First-principles data

- 3C-SiC (#216), Cr replacing Si, charge state 0, 2 unpaired spins, defect concentration 1e20 cm⁻³: PBEsol (partly with r2SCAN force constants) + T-matrix and Boltzmann transport (remark: the same calculation in r2SCAN missed its lab check; leaves out scattering by the defect's spin or reorientation; may not be converged in the phonon mesh; from a small supercell, whose images affect the defect strongly) lattice thermal conductivity reduction at 300 K 46 %, Δ(1/κ) at 300 K 1.7 m K/kW
- diamond cubic Si (Fd-3m), N on Si's site, charge +1, no free-carrier scattering, 1e20 defects/cm³: r2SCAN + T-matrix and Boltzmann transport (remark: this method missed its lab check on dopants that give free carriers) lattice thermal conductivity reduction at 300 K 26 %, Δ(1/κ) at 300 K 2.1 m K/kW
- zinc-blende InAs (F-43m), P on As's site, neutral, 1e20 defects/cm³: r2SCAN + T-matrix and Boltzmann transport (remark: this method missed its lab check; the host's gap nearly or wholly closes in this functional) lattice thermal conductivity reduction at 300 K 9.6 %, Δ(1/κ) at 300 K 4.4 m K/kW
- MgO (#225), P replacing O, -1 charge state, 1 × 10²⁰ defects per cm³, excluding phonon scattering by free carriers: HSE06 (partly with r2SCAN force constants) + T-matrix and Boltzmann transport (remark: the same calculation in r2SCAN missed its lab check on dopants that give free carriers; the defect's scattering is probably a little low) lattice thermal conductivity reduction at 300 K 29 %, Δ(1/κ) at 300 K 7.3 m K/kW
- β-Ga2O3 (C2/m), Sc on Ga's site, octahedral Ga site, neutral, 1e20 defects/cm³, averaged over directions: PBEsol (partly with r2SCAN force constants) + T-matrix and Boltzmann transport (remark: the same calculation in r2SCAN missed its lab check; probably a little high, from the phonon mesh) lattice thermal conductivity reduction at 300 K 2.9 %, Δ(1/κ) at 300 K 1.7 m K/kW
- alpha-Al2O3 (#167), Rh replacing Al, isotropic average, with 1e20 neutral defects per cm³: r2SCAN + T-matrix and Boltzmann transport (remark: this method missed its lab check) lattice thermal conductivity reduction at 300 K 21 %, Δ(1/κ) at 300 K 6.5 m K/kW
- β-Si3N4 (P63/m), Ge on Si's site, neutral, 1e20 defects/cm³, averaged over directions: HSE06 (partly with r2SCAN force constants) + T-matrix and Boltzmann transport (remark: the same calculation in r2SCAN missed its lab check; this method makes the pure crystal's conductivity far too high; a defect's relative effect may be much too large) lattice thermal conductivity reduction at 300 K 47 %
- wurtzite AlN (#186), Fe replacing Al, q = +1, S = 4/2, n_def = 1×10²⁰ cm⁻³, without phonon–carrier scattering, orientational average: HSE06 (partly with r2SCAN force constants) + T-matrix and Boltzmann transport (remark: the same calculation in r2SCAN missed its lab check on dopants that give free carriers; the defect's scattering is probably a little low; leaves out scattering by the defect's spin or reorientation) lattice thermal conductivity reduction at 300 K 53 %, Δ(1/κ) at 300 K 3.3 m K/kW